Task: estimate the HSE06 on r2SCAN geometries result for a Zn atom (bonded to 5 O; 3.65 Å from the defect) at interstitial H (charge -1; as H on metal; nearest metals Zn at 1.7 Å, Zn at 1.8 Å, Zn at 2.9 Å, Zn at 2.9 Å and In at 3.1 Å) in amorphous In-Ga-Zn oxide (In:Ga:Zn = 5:1:6) (remark: such values missed their lab check; a learned potential made the glass; usually not the lowest form at this charge; the sign means little, as η is near 1).
Answer: nuclear quadrupole coupling constant C_Q of ⁶⁷Zn 22.6 MHz

Q: What does RPBE ΔSCF on r2SCAN+rVV10 geometries give for a surface Ta atom (bonded to 5 N, and to Cl of the adsorbate; 0.5 Å below the adsorbate-free surface's top heavy atom; one of 3 alike) beside reacted GaCl3 (split into Cl2Ga (on Ta) and Cl (on Ta)) on clean (100) facet of the cubic polymorph of TaN (distorted structure) (θ = 0.65 nm⁻²) (remark: its lab check passed, but had no case like this; the thin slab distorts; the surface is metastable, as it has a lower form; the slab is probably too thin, so it may be 0.4 eV off; its calibration, in a metal, may not carry over; other products may be lower)?
A: The BE(Ta 4f7/2) relative to the Fermi edge with single-line experimental calibration is 23.89 eV.

Q: What does CCSD(T)//ωB97X-D3(BJ) give for the gas-phase dissociative electron attachment e⁻ + AsH(NEtMe)2 → AsH(NEtMe)⁻ + NEtMe (remark: not checked against measurements)?
A: The thermochemical threshold E$_{th}$(0 K) is 1.38 eV.

Task: estimate the HSE result for C on O's site with added H near the interface of amorphous Al2O3 on β-Ga2O3(-201) (0.8 Å into the β-Ga2O3 from interface 1) (remark: one site in one model; the passivant doesn't stay bonded at the defect; includes a wider rearrangement of the stack; an unsure charge correction; this method missed its lab check).
Answer: (+5/+1) trap energy level above the β-Ga$_2$O$_3$ valence band (E$_T$ − E$_V$) 2.80 eV

Task: estimate the HSE result for the Mg$_\text{Zn}$–Sn$_\text{Zn}$ pair in ZnO (q = +1, S = 1/2, approximate Cs symmetry) (remark: probably depends on the cell's size).
Answer: total net spin on magnesium atoms 0.01 electrons, total net spin on oxygen atoms 0.58 electrons, total net spin on tin atoms 0.19 electrons and total net spin on zinc atoms 0.23 electrons

Q: What does rev-vdW-DF2 with HSE06 band edges give for Rh on Ge's site in Ge4SeS3 (P-1) (an ordered alloy, on the 2i site with 2 S + 1 Se neighbours at a mean 2.48 Å, with the pure elements as reservoirs) (remark: a lower state may be missing; not checked against measurements)?
A: The defect formation energy E^f for a mid-gap Fermi level is 0.72 eV and the favored charge state for the Fermi level at the gap center is -1 e.

Task: estimate the r2SCAN ΔSCF on r2SCAN+rVV10 geometries result for a C atom (in C12H21O5Ti; bonded to 3 C and Ti; C-C 1.46 to 1.53 Å, C-Ti 2.18 Å) of the adsorbed product of the step O-Ti(C5Me5)(OMe)2* + O3 → O-Ti(OMe)2(C5Me5O3)* (earlier: Ti(C5Me5)(OMe)3 binds at O-H and loses OMe as MeOH) on OH-terminated α-cristobalite SiO$_2$(101) bearing 4.9 single Si–OH groups per square nanometer (θ = 0.61 nm⁻²) (remark: its lab check passed, but had no case like this; the product may have lower forms).
Answer: C 1s core-level binding energy (CLBE, from the surface's pre-adsorption vacuum level, aligned to one measured peak) 289.51 eV

Task: estimate the HSE result for the oxygen interstitial (O_i) in the vicinity of the SiO$_2$–4H-SiC(11$\bar{2}$0) interface (d = 0.8 Å from interface 1 into a-SiO$_2$, bonding: 2 Si (q = 0), 2 Si (q = -2)) (remark: one site in one model; includes a wider rearrangement of the stack; the defect moves or rebonds away from this site; not converged with the cell's size; its depth differs with its charge; this method missed its lab check; includes rebonding).
Answer: total mass-weighted displacement, 0/-2 19.6 amu^½ Å